Within DFT (r2SCAN), a Cl atom occupying a Se lattice site (next to 1 Cd, 2 Pb and 3 Sn) in PbCdSn₂Se₄ [No. 10] (1 in 16) is found to have a calculated energy of the lowest unoccupied state relative to the highest occupied state of 0.000 eV.

Within DFT (r2SCAN), a neutral Al-on-P antisite in Zr6Al2P [P31m] (54-atom cell, from the pure elements) is found to have a formation energy of 3.43 eV.

A Cl atom occupying a Se lattice site in RbCrSe₂ [No. 164] (1 in 18) was studied in hybrid DFT (HSE06), where its calculated widest DOS gap near the Fermi level E_F equals 0.716 eV, its net spin magnetisation per cell equals 28 Bohr magnetons and its maximum spin magnetic moment on a single atom equals 3.491 Bohr magnetons.

KTlLiRhF₆ [No. 216] was studied in hybrid DFT (HSE06) (remark: doubtful), where its hole effective mass (harmonic mean over directions) equals 2.263 m_0.

The (101) surface of Ti4RhCo [P4/mmm] (11.4 Å film) was studied in DFT (r2SCAN), where its work function equals 3.21 eV.

A neutral missing Hf atom (site 3 of 3) in Hf₃VC₂As₂ [No. 156] (32-atom cell, from the pure elements) was studied in DFT (r2SCAN), where its formation energy equals 5.03 eV.

Within PBEsol+DMFT, a neutral Si-on-Sc antisite defect in ScMnRuSi₂ [No. 119] (25-atom cell) is found to have a maximum PM-phase persistent d-shell moment of 2.581 Bohr magnetons and a max. instantaneous d moment of 2.961 Bohr magnetons.

A Re atom occupying a Hg lattice site in Cu₂HgSiS₄ [No. 31] (1 in 4) was studied in PBEsol+U, where its net spin magnetisation per cell equals 1.065 Bohr magnetons and its maximum spin magnetic moment on a single atom equals 0.525 Bohr magnetons.

The (1 1 0) facet of V₂Pt₃ [No. 139] (7.6 Å film) was studied in r²SCAN+SOC (remark: doubtful: it includes the strain energy of another functional's geometry), where its surface energy equals 2.74 J/m^2.

Co4Ni8Cu [C2/m] was studied in PET-OMat-S (machine-learned potential) (remark: without LO-TO splitting), where its highest-frequency Γ mode without LO–TO splitting equals 276 cm^-1.

Zr2TiRh3 [Immm] was studied in PET-OMat-S (machine-learned potential), where its G_H equals 43.22 GPa, its modulus of elasticity (Hill average) equals 119.2 GPa, its isotropic Poisson ratio (VRH) equals 0.380, its isotropic aggregate V_P equals 5.080 km s⁻¹, its transverse elastic wave velocity in the polycrystal equals 2.238 km s⁻¹ and its elastic Debye temperature θ_D equals 290.9 K.

Within hybrid DFT (HSE06), the (001) surface of HfB [Cmcm] (9.6 Å film) (remark: doubtful: it includes the strain energy of another functional's geometry) is found to have a surface energy of 2.92 J/m^2.